Simulation summary

Pt₃Ag₂ (Cmcm, orthorhombic) was studied in r²SCAN, where its shear modulus equals 45 GPa and its Young's modulus equals 126 GPa.
Within r²SCAN, YZrRe₃Os (P6₃mc, hexagonal) is found to have a shear modulus of 66.1 GPa and a Young's modulus of 182 GPa.
Ru3IrSi4 (R3) was studied in r²SCAN, where its shear modulus equals 79 GPa and its Young's modulus equals 209 GPa.
K5Na24 (I-43m) was studied in r²SCAN, where its shear modulus equals 2 GPa and its Young's modulus equals 7 GPa.
In₃P₆N₁₃ (R3m, rhombohedral) was studied in r²SCAN, where its shear modulus equals 78 GPa and its Young's modulus equals 198 GPa.
Within r²SCAN, Y₃InAs₂Te₂ (P3m1, trigonal) is found to have a shear modulus of 31 GPa and a Young's modulus of 77 GPa.
Ir4Si9 (I4/m) was studied in r²SCAN, where its shear modulus equals 33 GPa and its Young's modulus equals 94 GPa.
Cd₄ZnO₅ (Cmc2₁, orthorhombic) was studied in r2SCAN+rVV10, where its shear modulus equals 36 GPa and its Young's modulus equals 98 GPa.
Cs₅BaPd₉Se₁₂ (Fmm2, orthorhombic) was studied in r²SCAN, where its shear modulus equals 8 GPa and its Young's modulus equals 22 GPa.
Ba₄Nb₁₂O₁₉ (Cmmm, orthorhombic) was studied in r²SCAN, where its shear modulus equals 111 GPa and its Young's modulus equals 280 GPa.
BaSrV4N8 (P-31m) was studied in r²SCAN, where its shear modulus equals 47 GPa and its Young's modulus equals 122 GPa.
Mn5SiB2 (I4/mcm) was studied in r²SCAN, where its shear modulus equals 135 GPa and its Young's modulus equals 317 GPa.
NaCu₂Ta₄O₁₂ (Immm, orthorhombic) was studied in r²SCAN, where its shear modulus equals 108 GPa and its Young's modulus equals 272 GPa.
Within r²SCAN, Mo3C2 (Pnma) is found to have a shear modulus of 147 GPa and a Young's modulus of 384 GPa.
Within r2SCAN+rVV10, CsSi₃P₃ (C2/m, monoclinic) is found to have a shear modulus of 28 GPa and a Young's modulus of 69 GPa.
Within r²SCAN, LaCoGe (P4/nmm, tetragonal) is found to have a shear modulus of 36 GPa and a Young's modulus of 90 GPa.
ZrTa₂C₃ (C2/m, monoclinic) was studied in PBEsol, where its shear modulus equals 218 GPa and its Young's modulus equals 530 GPa.
NiCo₂AsTe₂ (Cmcm, orthorhombic) was studied in r²SCAN, where its shear modulus equals 18 GPa and its Young's modulus equals 46 GPa.
Within r²SCAN, CsTi4AsO2Te2 (P4/mmm) is found to have a shear modulus of 43 GPa and a Young's modulus of 106 GPa.
ThCr2Si2-type LaIr₂Si₂ was studied in r²SCAN, where its shear modulus equals 108 GPa and its Young's modulus equals 264 GPa.
Be₅Sb₂Te₄ (I4̄m2, tetragonal) was studied in r2SCAN+rVV10, where its shear modulus equals 41 GPa and its Young's modulus equals 100 GPa.
Within r²SCAN, Ca₃Ga₃TaSi₂O₁₄ (P321, trigonal) is found to have a shear modulus of 41 GPa and a Young's modulus of 110 GPa.
LiAl₇As₆S₂ (Pmc2₁, orthorhombic) was studied in r2SCAN+rVV10, where its shear modulus equals 36 GPa and its Young's modulus equals 91 GPa.
Ba₂V₂O₅ (P4/mmm, tetragonal) was studied in r²SCAN, where its shear modulus equals 65 GPa and its Young's modulus equals 167 GPa.
Within r2SCAN+rVV10, HgSb₂F₁₂ (R3̄, rhombohedral) is found to have a shear modulus of 9 GPa and a Young's modulus of 24 GPa.
Within r²SCAN, PbScHf₃Ta₂Sb₃S₁₈ (P321, trigonal) is found to have a shear modulus of 16 GPa and a Young's modulus of 39 GPa.
Within r²SCAN, Co3Ir2Pt (P3m1) is found to have a shear modulus of 117 GPa and a Young's modulus of 306 GPa.
Within r²SCAN, InAl₇N₈ (Cm, monoclinic) is found to have a shear modulus of 117 GPa and a Young's modulus of 293 GPa.
AgWO₃ (Pm3̄m, cubic) was studied in r²SCAN, where its shear modulus equals 78 GPa and its Young's modulus equals 213 GPa.
Within r²SCAN, In₉Ga₄BiP₁₂ (R3, rhombohedral) is found to have a shear modulus of 38 GPa and a Young's modulus of 96 GPa.
Within r²SCAN, NiPd₄ (I4/m, tetragonal) is found to have a shear modulus of 55 GPa and a Young's modulus of 150 GPa.
4H-SiC was studied in r²SCAN, where its shear modulus equals 204 GPa and its Young's modulus equals 472 GPa. In experiments on it, the Young's modulus is 405 GPa (4-layer polytype, ceramic, mixed 4H/6H, powder with 3.36 wt% O, 3.15 g/cm3). In experiments on SiC (phase not stated), the shear modulus is 192 GPa.